Computed values

Calculations on H2 adsorbed on amorphous MoO3 with 4.1 OH per nm² (a model of molybdenum's native oxide), carrying the product of O-H* + MoF6 → O-MoF5* + HF (1.46 nm² cell) with r²SCAN+rVV10 (remark: one patch of a glass that a learned potential made; the precursor's own reaction is doubtful) yield a change in the cell's dipole moment on adsorption (positive if its positive end points outward) of 0.01 e Å, a zero-point correction to the adsorption energy of 0.05 eV and a harmonic entropy of adsorption (250 °C, 1 bar) of -67 J/(mol K).